Formula	Space group	Method	Remark	Bulk modulus [GPa]
VW	Cmme	GGA-PBEsol	-	258
rhombohedral La2Al2Se	R-3m, No. 166	HSE	-	66
orthorhombic V5Al	Cmmm, No. 65	GGA-PBEsol	-	179
rhombohedral In5P2AsN2	R3m, No. 160	MACE-MPA-0 (machine-learned potential)	-	71
trigonal SrMoAsO6	P312, No. 149	GGA-PBEsol	-	101
LaAlWO6	P312	PET-MAD-S 1.6 (machine-learned potential)	-	150
Mg2SiTe4	I-42m	PET-MAD-S 1.6+D3(BJ) (machine-learned potential)	-	26
Cs2Ni4Se3S	Amm2	SevenNet-l3i5 (machine-learned potential)	doubtful: it relaxed to a cell whose proportions differ from the given one's by over 8%	35
cubic BaCa3Pd	Pm-3m, No. 221	PET-OMat-S (machine-learned potential)	-	23
triclinic Zn4HfSn3O12	P-1, No. 2	GGA-PBEsol	-	186
tetragonal YScCuAg	P4mm, No. 99	PET-MAD-S 1.6 (machine-learned potential)	-	72
tetragonal MgNiP	P4/nmm, No. 129	DFT-LDA	-	123
trigonal InAl3P3Bi	P3m1, No. 156	PET-OMat-S (machine-learned potential)	-	60
trigonal Cd2Zn2S3Te	P3m1, No. 156	GGA-PBEsol	-	58
tetragonal Mg4ZnS5	I4/m, No. 87	GGA-PBEsol	-	81
tetragonal Cs2HgGeSe4	I-42m, No. 121	PET-OMAD-S (machine-learned potential)	-	20
In2Ga2AsSb3	P-4m2	HSE	-	51
tetragonal CsScO2	P4/nmm, No. 129	PET-OMAD-S (machine-learned potential)	-	38
tetragonal Sc3Pd2Ag	P4/mmm, No. 123	MACE-MPA-0 (machine-learned potential)	-	85
cubic ScFe4Au	F-43m, No. 216	GGA-PBEsol	-	163
V3Cu2	I4/mmm	GGA-PBEsol	-	191
monoclinic Y2Br4ICl	Cm, No. 8	MACE-MPA-0+D3(BJ) (machine-learned potential)	-	8
tetragonal CdAl2GeN4	I-42m, No. 121	PET-OMat-S (machine-learned potential)	-	166
trigonal PdAg2I6	P-31m, No. 162	GGA-PBEsol	-	46
cubic NiAu3In8	Pm-3m, No. 221	PET-OMAD-S (machine-learned potential)	-	72
tetragonal In4P3Sb	I-42m, No. 121	GGA-PBEsol	-	59
trigonal KLiBe2As2	P-3m1, No. 164	GGA-PBEsol	-	40
orthorhombic calcium magnesium silicide	Pnma, No. 62	GGA-PBEsol	-	53
cubic barium yttrium oxide	Fd-3m, No. 227	GGA-PBEsol	-	113
tetragonal CaZrP	P4/nmm, No. 129	PET-MAD-S 1.6 (machine-learned potential)	-	78
HfThBr8	I-4m2	GGA-PBEsol	-	37
trigonal TaMoS3Te	P3m1, No. 156	rVV10	-	54